Computed values

crystal  space group  theory  remark  result
Ta5N6(0001) (P6_3/mcm) on a CaSb2O6(11-20) (P-31m) substrate, lattice match 3  -  r2SCAN+rVV10  this method failed a lab check: work of separation  work of separation per unit area 3.75 J m⁻²
CaSnO3(010) (Pnma) on a ZnS(110) (F-43m) substrate  -  r2SCAN+rVV10  -  work of separation per unit area 1.12 J m⁻²; shortest interatomic distance across the interface 1.99 angstrom; interfacial dipole energy -0.748 eV
Tc(0001) (P6_3/mmc) on a ZnF2(101) (P4_2/mnm) substrate  -  r2SCAN+rVV10  -  shortest interatomic distance across the interface 2.19 angstrom; interfacial dipole energy -0.756 eV
In0.25Ga0.75As0.0625Sb0.9375/In0.5625Al0.4375As on GaSb(001)  -  HSE06+SOC  -  barrier height for electrons going from In0.25Ga0.75As0.0625Sb0.9375 to In0.5625Al0.4375As -0.193 eV; barrier height for holes going from In0.25Ga0.75As0.0625Sb0.9375 to In0.5625Al0.4375As 0.735 eV; theoretical bandgap of In0.25Ga0.75As0.0625Sb0.9375 0.345 eV; theoretical bandgap of In0.5625Al0.4375As 0.887 eV
SnS2/MoO3 bilayer  -  r2SCAN+rVV10 with HSE06 band edges  -  barrier height for electrons going from MoO3 to SnS2 1.47 eV
Cd(0001) (P6_3/mmc) on a MgO(100) (Fm-3m) substrate  -  r2SCAN+rVV10  -  shortest interatomic distance across the interface 2.75 angstrom; interfacial dipole energy 0.749 eV
1L PtTe2 contacted by Ca2N  -  r2SCAN+rVV10  -  unrelaxed W_sep 1.39 J m⁻²; height of the monolayer above the substrate surface 2.80 angstrom; work function Φ of the contact 3.60 eV; vacuum level shift on adding the 2D layer 0.837 eV
Fm-3m NaCl(100) on Cmc21 SrBi2Ta2O9(100)  -  r2SCAN+rVV10 with HSE06 band edges  -  barrier height for holes going from NaCl to SrBi2Ta2O9 -0.380 eV; barrier height for electrons going from SrBi2Ta2O9 to NaCl 2.57 eV
Pm-3n W(110) on Cmcm Sr2Ta2O7(010)  -  r2SCAN+rVV10  this method failed a lab check: work of separation  work of separation per unit area 1.81 J m⁻²
P4mm PbTiO3(100) on I4mm Pb2ZrTiO6(110) [perovskite (100)]  -  r2SCAN+rVV10 with HSE06 band edges  -  barrier height for holes going from PbTiO3 to Pb2ZrTiO6 0.0933 eV
PtO2(010) (Pnnm) on a Si(110) (Fd-3m) substrate  -  r2SCAN+rVV10  -  work of separation per unit area 4.76 J m⁻²; shortest interatomic distance across the interface 1.63 angstrom; interfacial dipole energy 2.73 eV
RbI(100) (Fm-3m) on a RbTmO2(0001) (R-3m) substrate, lattice match 3  -  r2SCAN+rVV10  -  work of separation per unit area 0.112 J m⁻²; shortest interatomic distance across the interface 3.94 angstrom; interfacial dipole energy 0.0298 eV
TaO2(100) (P4_2/mnm)/WS2(0001) (P6_3/mmc)  -  r2SCAN+rVV10 with HSE06 band edges  this method failed a lab check: a barrier's change between two metals on one substrate  n-SBH 0.534 eV; p-SBH 0.970 eV
HgGa2O4  Fd-3m  DFT-HSE06  -  theoretical Eg^dir 2.25 eV; theoretical Eg (with SOC) 2.16 eV
NaF(100) (Fm-3m) on a PdSe(001) (P4_2/mbc) substrate  -  r2SCAN+rVV10  -  work of separation per unit area 0.359 J m⁻²; shortest interatomic distance across the interface 2.23 angstrom; interfacial dipole energy -1.10 eV
Mg(0001) (P6_3/mmc) on a TaS2(0001) (P6_3/mmc) substrate  -  r2SCAN+rVV10  -  work of separation per unit area 1.57 J m⁻²; shortest interatomic distance across the interface 2.43 angstrom; work function difference (Mg minus TaS2) -2.24 eV